Simulation summary

At the DFT-PBEsol level, CoMo2NiSi2 (R3m) shows a density of states within about 0.4 eV of the Fermi energy of 1.064 states/eV per atom.

At the DFT-PBEsol level, a neutral missing gold atom (site 2 of 2) in AgAu6Mg (P-6m2) (24-atom cell) shows a density of states within about 0.4 eV of the Fermi energy of 0.279 states/eV per atom.

According to MVS, Ag2Au (I4/mmm) has a density of states within about 0.4 eV of the Fermi energy of 0.272 states/eV per atom.

According to DFT-HSE06, BaRh2Si2 (P2_1/c) has a density of states within about 0.4 eV of the Fermi energy of 0.245 states/eV per atom.

According to optB88-vdW, AlGa3Pt2Sc2 (Cm) has a density of states within about 0.4 eV of the Fermi energy of 0.402 states/eV per atom.

At the MS2 level, indium on the magnesium site in LiMgPdSn (F-43m) (12.5% In) shows a density of states within about 0.4 eV of the Fermi energy of 0.248 states/eV per atom.

At the TM level, ZrPtNi2Pd2 (Imm2) shows a density of states within about 0.4 eV of the Fermi energy of 0.903 states/eV per atom.

According to DFT-HSE06, the neutral carbon interstitial in AsCu3Te4 (I-42m) (32-atom cell) has a density of states within about 0.4 eV of the Fermi energy of 0.231 states/eV per atom.

According to MS-PBEl, C3Si2Ta (I-4m2) has a density of states within about 0.4 eV of the Fermi energy of 0.366 states/eV per atom.

According to DFT (LDA), platinum on the gold site (site 3 of 3) in Au2NiSc3 (P-3m1) (25% Pt) has a density of states within about 0.4 eV of the Fermi energy of 0.777 states/eV per atom.

According to HSEsol+SOC, platinum on the cobalt site (next to 8 Si) in Co3Si5V (I-4m2) (1 in 12) has a density of states within about 0.4 eV of the Fermi energy of 0.233 states/eV per atom.

At the OFR2 level, Al6Ge2Rh (P31m) shows a density of states within about 0.4 eV of the Fermi energy of 0.225 states/eV per atom.

At the revTPSS level, a neutral missing rhodium atom in Fe4PtRh (F-43m) (24-atom cell) shows a density of states within about 0.4 eV of the Fermi energy of 0.919 states/eV per atom, an electron spin polarization in an energy window around E_F of 1.48 %, a cell spin magnetic moment of 44.74 μ_B and a maximum local spin moment of 2.540 μ_B.

At the r²SCAN-L level, L12 Pt3Ti shows a density of states within about 0.4 eV of the Fermi energy of 0.770 states/eV per atom.

At the DFT-PBEsol level, bismuth on the germanium site (site 2 of 3) in Ge3Nb2Si5W2 (Pmm2) (1 in 6) shows a density of states within about 0.4 eV of the Fermi energy of 0.284 states/eV per atom.

According to HSE12s, B substituting for N in δ′-NbN (P63/mmc) (1 in 18) has a density of states within about 0.4 eV of the Fermi energy of 0.212 states/eV per atom.

According to OFR2, C6Ge23InSn6 (Cm) has a density of states within about 0.4 eV of the Fermi energy of 0.130 states/eV per atom.

At the HISS level, Fe8GeSi3Zr2 (Amm2) shows a density of states within about 0.4 eV of the Fermi energy of 0.286 states/eV per atom, an electron spin polarization in an energy window around E_F of -25.54 % and a maximum local spin moment of 3.179 μ_B.

According to WC, N3Sc2Y (P-3m1) has a density of states within about 0.4 eV of the Fermi energy of 0.043 states/eV per atom.

At the r²SCAN+D3(BJ) level, HfSe8TaTi2 (Cm) shows a density of states within about 0.4 eV of the Fermi energy of 0.376 states/eV per atom.

At the DFT-PBEsol level, the neutral boron interstitial in Au2IrZn5 (C2/m) (32-atom cell) shows a density of states within about 0.4 eV of the Fermi energy of 0.280 states/eV per atom.

At the DFT-PBEsol level, Ag5Au3CuSn2 (Cm) shows a density of states within about 0.4 eV of the Fermi energy of 0.322 states/eV per atom.

At the DFT-PBEsol level, B substituting for N (next to 3 Nb and 3 Ta) in Ta2Nb3CN4 (P-6m2) (1 in 16) shows a density of states within about 0.4 eV of the Fermi energy of 0.383 states/eV per atom.

According to DFT-r2SCAN, a neutral missing yttrium atom in Fe4Ga4Y3 (I-42m) (33-atom cell) has a density of states within about 0.4 eV of the Fermi energy of 0.651 states/eV per atom and an electron spin polarization in an energy window around E_F of -10.69 %.

At the DFT-PBEsol level, chlorine on the nitrogen site in molybdenum mononitride (P6_3/mmc) (6.25% Cl) shows a density of states within about 0.4 eV of the Fermi energy of 0.469 states/eV per atom.

According to AM05, gold on the palladium site (next to 12 Pd) in CaPd7 (Fm-3m) (1 in 28) has a density of states within about 0.4 eV of the Fermi energy of 1.161 states/eV per atom.

At the r²SCAN+D3(BJ) level, a neutral Te vacancy (site 4 of 5) in InSb3SeTe5 (R3m) (40-atom cell) shows a density of states within about 0.4 eV of the Fermi energy of 0.193 states/eV per atom.

At the DFT-PBEsol level, silicon on the arsenic site (next to 1 Al and 3 Ga) in Al2AsGa2N3 (P1) (1 in 4) shows a density of states within about 0.4 eV of the Fermi energy of 0.056 states/eV per atom.

At the r²SCAN-L level, the neutral hydrogen interstitial in AlLa2Pd3Si4 (P-4m2) (40-atom cell) shows a density of states within about 0.4 eV of the Fermi energy of 0.333 states/eV per atom.

At the DFT-HSE06 level, gold on the mercury site in Hg3Th (P6_3/mmc) (1 in 18) shows a density of states within about 0.4 eV of the Fermi energy of 0.457 states/eV per atom.

According to vdW-DF2, Ga2RuV5 (P-4m2) has a density of states within about 0.4 eV of the Fermi energy of 1.157 states/eV per atom.

According to DFT-r2SCAN, Cu4SnZn8 (C2/m) has a density of states within about 0.4 eV of the Fermi energy of 0.285 states/eV per atom.